B3 strontium telluride was studied in r²SCAN, where its E − E_rocksalt equals 323.9 meV/atom.
zinc-blende strontia (F4̄3m) was studied in RPA@r2SCAN, where its E − E_rocksalt equals 236.7 meV/atom.
barium monoxide (P6₃/mmc) (initially wurtzite) was studied in WC (remark: doubtful: it includes the strain energy of another functional's geometry), where its E − E_rocksalt equals 30.12 meV/atom.
Within PBEsol, B3 quicklime is found to have an E − E_rocksalt of 224.8 meV/atom.
Within PBEsol, B2 magnesia is found to have an E − E_rocksalt of 738.0 meV/atom.